DFT results

interstitial O near the interface of amorphous HfO2 on amorphous InGa3Zn2O8, 4.1 Å into the amorphous HfO2 from interface 2, bonded to 2 Hf + 1 O at charge 0, bonded to 5 Hf at charge -2 by TASK (remark: one site in one model; a metastable level in HSE06; not converged with the cell's size; its depth differs with its charge; the same calculation in HSE06 missed its lab check) → ε(-1/-2) − E<sub>VBM</sub>, a-InGa<sub>3</sub>Zn<sub>2</sub>O<sub>8</sub> 0.23 eV
defect complex of an oxygen vacancy and an added nitrogen atom near the a-Al<sub>2</sub>O<sub>3</sub>/a-InGa<sub>3</sub>Zn<sub>2</sub>O<sub>8</sub> heterointerface, 0.7 Å into the amorphous Al2O3 from interface 1 by HSE06 (remark: one site in one model; a metastable level; a lower electronic state wasn't relaxed; includes a wider rearrangement of the stack; an unsure charge correction; its depth differs with its charge; this method missed its lab check) → ε(+4/+3) − E<sub>VBM</sub>, a-InGa<sub>3</sub>Zn<sub>2</sub>O<sub>8</sub> 2.60 eV